Simulation summary

Formula  System  Functional  Remark  Result
baddeleyite-type hafnia  F_{i} center, M_tot = 1 μ_B at q = 0, M_tot = 0 μ_B at q = -1, metastable state at q = -1  r2SCAN  the host also self-traps holes; such energies were too low in their lab check  vertical excitation energy from the VBM to the defect level, initial charge state 0 2.71 eV
the gas-phase reaction ZnCl → Zn + Cl  -  r²SCAN-D4//PBE0-D3(BJ)  -  bond-breaking enthalpy at 298 K 233.6 kJ mol⁻¹